[DFT-PBEsol] Sc8Hf2Zr in P-1, (110) surface, 8.6 Å film: theoretical bandgap = 0.00 eV
[DFT-HSE06] tetragonal HfBa2S2Se2(001) surface in I4/mmm, #139, film 16.2 angstroms in thickness: theoretical bandgap = 1.43 eV
[HSEsol] tetragonal Ga4Rh5Ta(110) surface in P4/mmm, #123, film 8.3 angstroms in thickness: theoretical bandgap = 0.00 eV
[DFT-r2SCAN] orthorhombic WV2TiN2(010) surface in Imm2, #44, film 6.3 angstroms in thickness: theoretical bandgap = 0.00 eV